Simulation summary

At the r²SCAN level, Ti4NbMn5 (P4/mmm) shows a net magnetic moment μ of 0.38 μB/atom.
According to r²SCAN+U, Na3Mn3GeO8 (C2/m) has a net magnetic moment μ of 0.27 μB/atom.
According to r²SCAN+U, Ca2AgNi2V3O12 (I4_1/acd) has a net magnetic moment μ of 0.00 μB/atom.
At the r²SCAN level, CeRuIn5 (P4/mmm) shows a net magnetic moment μ of 0.00 μB/atom.
At the r²SCAN+U level, Zn3Fe9(PO4)8 (P-1) shows a net magnetic moment μ of 0.08 μB/atom.
According to r²SCAN, Eu(SO4)Cl (P21/c) has a net magnetic moment μ of 0.86 μB/atom.
According to r²SCAN, Ca2MgRuO6 (P2_1/c) has a net magnetic moment μ of 0.20 μB/atom.
According to r²SCAN, Ti3Co4Al (P4/mmm) has a net magnetic moment μ of 0.37 μB/atom.